AgY2NaS4 (Imma, orthorhombic) was studied in HSE06, where its calculated band gap equals 2.7 eV.
Within r2SCAN+rVV10, Pu2LaTl3Se6 (C2/m, monoclinic) is found to have a calculated band gap of 0.8 eV.
Au2Zn3 (Cmcm) was studied in r2SCAN, where its calculated band gap equals 0.0 eV.
Within HSE06, Y2CaF8 (P4/mmm, tetragonal) is found to have a calculated band gap of 9.2 eV.
Within r2SCAN+U+rVV10, InNiKCl6 (P312, trigonal) is found to have a calculated band gap of 3.6 eV.
Within GW (G₀W₀@r2SCAN), IrSrO4 (C2/c, monoclinic) is found to have a calculated band gap of 1.5 eV.
VTiSe4 (C2/m, monoclinic) was studied in HSE06, where its calculated band gap equals 0.0 eV.
AlLi2NaF6 (R3, rhombohedral) was studied in HSE06, where its calculated band gap equals 10.2 eV.
Within HSE06, Tl2B2Se7 (C2/c) is found to have a calculated band gap of 2.0 eV.
Within HSE06, MoTiCrO6 (P42nm, tetragonal) is found to have a calculated band gap of 1.6 eV.
Co3Mg3Si8 (F-43m, cubic) was studied in HSE06, where its calculated band gap equals 0.0 eV.
CrFeNiO4 (P21, monoclinic) was studied in HSE06, where its calculated band gap equals 2.9 eV.
Within r2SCAN+U, Co2LiF6 (P42nm, tetragonal) is found to have a calculated band gap of 0.9 eV.
Within HSE06, C12H16ClN5O2S (P-1) is found to have a calculated band gap of 3.6 eV.
Within HSE06, Ce4NaS5 (I4/m, tetragonal) is found to have a calculated band gap of 0.0 eV.
Within r2SCAN+U+rVV10, CrSrKBr6 (P-31c, trigonal) is found to have a calculated band gap of 2.4 eV.
Within HSE06, SnPt2Ge2 (C2/m, monoclinic) is found to have a calculated band gap of 0.0 eV.
SnTl2As2O6 (P-3m1, trigonal) was studied in r2SCAN+rVV10, where its calculated band gap equals 2.7 eV.
Within r2SCAN+rVV10, C14H12ClN5 (P-1, triclinic) is found to have a calculated band gap of 3.4 eV.
Within r2SCAN+rVV10, MoZnTeO6 (P21212, orthorhombic) is found to have a calculated band gap of 3.3 eV.
NaCuCl3 (P-1) was studied in HSE06, where its calculated band gap equals 2.9 eV.
Within HSE06, LiZn2InTe4 (I-42m) is found to have a calculated band gap of 2.3 eV.
Within HSE06, KSbO3 (R-3, rhombohedral) is found to have a calculated band gap of 4.6 eV.
SnTe2Se6 (C2/m, monoclinic) was studied in HSE06, where its calculated band gap equals 0.6 eV.